Calculated properties

- Ta6RhAu [Pm-3]: r²SCAN, from the Fermi surface mean plasma frequency 3.18 eV
- Y3As2Te [P-3m1]: r²SCAN, from the Fermi surface mean plasma frequency 3.40 eV
- Mg6GaGe2 [P-62m]: r²SCAN+rVV10, from the Fermi surface mean plasma frequency 4.30 eV
- HfTa3C2 [P-3m1]: r²SCAN, from the Fermi surface mean plasma frequency 3.02 eV
- B2 NiAl [Pm-3m]: r²SCAN, from the Fermi surface mean plasma frequency 7.35 eV
- cubic TiC: r²SCAN, from the Fermi surface mean plasma frequency 3.83 eV
- Sc2GeAs [Cmcm]: r²SCAN, from the Fermi surface mean plasma frequency 2.91 eV
- Sr3Ir [Pnma]: r²SCAN, from the Fermi surface mean plasma frequency 2.14 eV